- rutile SnO2, molybdenum dopant on a tin site, ground-state structure at each charge state q: DFT (r2SCAN) (remark: not checked against measurements) (2+/1+) defect level above the top of the valence band 0.60 eV, ∂(ε(+2/+1) − E_VBM)/∂P 1 meV/GPa, pressure derivative of the (+2/+1) level depth below the conduction-band minimum 53 meV/GPa
- ferroelectric LiTaO3, hafnium dopant on a tantalum site: hybrid DFT (HSE06) (remark: spin-orbit coupling matters here, and is left out; less sure for a partly filled d or f shell; the host's gap is unsure) (1+/1−) defect level above the top of the valence band 1.11 eV, (1+/1−) defect level below the bottom of the conduction band 4.32 eV
- HfSiO4 in I41/amd, Sb on Hf's site, net spin 0 μB at charge +1 and 1 μB at charge 0: HISS (remark: one charge is never the lowest (negative U); this method missed its lab check) (1+/0) defect level above the top of the valence band 4.02 eV, (1+/0) defect level below the bottom of the conduction band 4.19 eV
- substitutional point defect Hf_N in an unsupported h-BN monolayer: dielectric-dependent range-separated hybrid r²SCAN (remark: the same atoms are lower as another defect; such values missed their lab check) (1+/0) defect level above the top of the valence band 2.62 eV, (+1/0) charge transition level relative to the vacuum level -5.23 eV, (0/1−) defect level above the top of the valence band 5.25 eV, (0/-1) charge transition level relative to the vacuum level -2.60 eV
- Ge4SeS3 in P-1, silicon interstitial, ordered alloy: DD-RSH-CAM (remark: a charge may not be stable; a lower state may be missing; this method missed its lab check) (4+/2+) defect level above the top of the valence band 0.20 eV, (4+/2+) defect level below the bottom of the conduction band 1.37 eV
- A-La2O3, hafnium dopant on a lanthanum site, total spin moment of 0 μB in the +1 charge state and 1 μB in the 0 charge state, with a metastable structure in the +1 charge state: hybrid DFT (HSE06) (remark: a lower state was found; one charge is never the lowest (negative U)) (1+/0) defect level above the top of the valence band 4.79 eV, (1+/0) defect level below the bottom of the conduction band 0.45 eV
- PbZrO3 in Pbam, As on O's site, on the 4e site with 2 Zr + 2 Pb neighbours at a mean 2.33 Å: hybrid DFT (HSE06) (remark: an unsure finite-size correction; the host's gap is unsure; not checked against measurements) (7+/5+) defect level above the top of the valence band 1.44 eV, (7+/5+) defect level below the bottom of the conduction band 2.49 eV
- theta-Al2O3, pair made of a magnesium dopant on an aluminum site and a magnesium dopant on an aluminum site, ground-state structure at each charge state q: HSEsol (remark: the pair may not be bound; not checked against measurements) (0/1−) defect level above the top of the valence band 0.64 eV, ∂(ε(0/-1) − E_VBM)/∂P -3 meV/GPa, pressure derivative of the (0/-1) level depth below the conduction-band minimum 48 meV/GPa
- zinc-blende ZnS in F-43m, gold dopant on a zinc site, total spin moment of 2 μB in the +1 charge state and 1 μB in the 0 charge state: HISS (remark: this method missed its lab check) (1+/0) defect level above the top of the valence band 0.36 eV, (1+/0) defect level below the bottom of the conduction band 3.56 eV
- GaAlSb2 in P-4m2, bismuth dopant on an aluminum site, ordered alloy: DD-RSH-CAM (remark: spin-orbit coupling matters here, and is left out) (1+/0) defect level above the top of the valence band 0.60 eV, (1+/0) defect level below the bottom of the conduction band 0.56 eV
- α-Si3N4, cerium dopant on a silicon site, at the 6c position, 4 × N at ⟨d⟩ = 1.74 Å: r²SCAN with HSE06 band edges (remark: less sure for a partly filled d or f shell; the host's gap may be too narrow; not checked against measurements) (1+/0) defect level above the top of the valence band 1.39 eV, (1+/0) defect level below the bottom of the conduction band 4.74 eV
- rhombohedral Bi2Te3 in R-3m, phosphorus dopant on a tellurium site, site 6c, coordination 3 Bi + 2 Te, d_mean = 3.36 Å: r²SCAN+rVV10 with HSE06 band edges + a hydrogenic model with r²SCAN's band mass (remark: spin-orbit coupling matters here, and is left out; not converged with the cell's size; this method missed its lab check) (0/1−) defect level above the top of the valence band 0.00 eV, (0/1−) defect level below the bottom of the conduction band 0.84 eV
- In3AlAs4 in P-43m, bismuth dopant on an indium site, ordered alloy: hybrid DFT (HSE06) (remark: spin-orbit coupling matters here, and is left out) (1+/0) defect level above the top of the valence band 0.73 eV, (1+/0) defect level below the bottom of the conduction band 0.31 eV
- InAl3As4 in P-43m, C on In's site, an ordered alloy: DD-RSH-CAM (remark: this method missed its lab check) (1+/0) defect level above the top of the valence band 1.42 eV, (1+/0) defect level below the bottom of the conduction band 0.84 eV, (0/1−) defect level above the top of the valence band 1.77 eV, (0/1−) defect level below the bottom of the conduction band 0.49 eV
- monoclinic HfO2 in P21/c, As on O's site, on the 4e site with 3 Hf + 1 O neighbours at a mean 2.19 Å: r²SCAN with HSE06 band edges (remark: an unsure finite-size correction; the host's gap may be too narrow; this method missed its lab check) (7+/5+) defect level above the top of the valence band 0.90 eV, (7+/5+) defect level below the bottom of the conduction band 4.78 eV
- Al7BN8 in Cm, chromium dopant on a boron site, ordered alloy: DD-RSH-CAM (remark: less sure for a partly filled d or f shell; this method missed its lab check) (1+/0) defect level above the top of the valence band 1.91 eV, (1+/0) defect level below the bottom of the conduction band 3.98 eV, (0/1−) defect level above the top of the valence band 3.35 eV, (0/1−) defect level below the bottom of the conduction band 2.55 eV